Mg4Zn3 (P6/mmm), neutral He at an interstitial site (He_i), 42-atom supercell; r2SCAN; maximum host-atom displacement 0.631 Å
NaSr3RuO6 (R-3c), neutral Cu at an interstitial site (Cu_i), 44-atom supercell; r2SCAN (remark: not the ground state); maximum host-atom displacement 1.204 Å
HfTi3C2 (P6_3/mmc), neutral N at an interstitial site (N_i), 48-atom supercell; r2SCAN; maximum host-atom displacement 0.144 Å
Sc4Ga2CN (P-3m1), neutral H at an interstitial site (H_i), 32-atom supercell; r2SCAN; maximum host-atom displacement 0.620 Å
YOs2Si2 (I4/mmm), neutral Os interstitial, 25-atom cell; r2SCAN; maximum host-atom displacement 0.619 Å
MoNiB2 (P2_1/m), neutral H at an interstitial site (H_i), 32-atom supercell; r2SCAN; maximum host-atom displacement 0.069 Å
EuAgP (P63/mmc), neutral N interstitial, 24-atom cell; PBEsol; maximum host-atom displacement 0.206 Å
Hf3TiS4Se4 (P-3m1), neutral native Ti interstitial (Ti_i), 36-atom supercell; r2SCAN+D3(BJ); maximum host-atom displacement 2.806 Å
ScCu8Sn3 (P3m1), neutral H interstitial, 36-atom cell; r2SCAN; maximum host-atom displacement 0.137 Å
YAg2Si2 (I4/mmm), neutral N at an interstitial site (N_i), 25-atom supercell; r2SCAN; maximum host-atom displacement 0.189 Å
Ag3AsO4 (P-1), neutral native As interstitial (As_i), 32-atom supercell; r2SCAN; maximum host-atom displacement 1.710 Å
AcCuTeO6 (P312), neutral native Ac interstitial (Ac_i), 27-atom supercell; HSE06; maximum host-atom displacement 2.414 Å